Calculated properties

| crystal | space group | system | theory | remark | result |
|---|---|---|---|---|---|
| LaPdAs | P63/mmc | Ge substituting for As, 1 in 8 | r2SCAN | - | ΔE_sub 1.0 eV |
| V₂MnBr₆ | C2/m | - | SOGGA | not the ground state; doubtful: it includes the strain energy of another functional's geometry | formation energy -0.9 eV atom⁻¹ |
| K₂PbSSe | P1̄ | Te_Se, 1 in every 6 substituted | LDA | - | computed maximum gap around the Fermi energy 1.029 eV; computed ε(lowest unoccupied) − ε(highest occupied) 1.029 eV |
| Ti₃Zn₂O | P4₁32 | (001) facet, 10.1-Å-thick slab | r2SCAN | - | DOS near E_F (about ±0.2 eV) 0.798 states/eV per atom |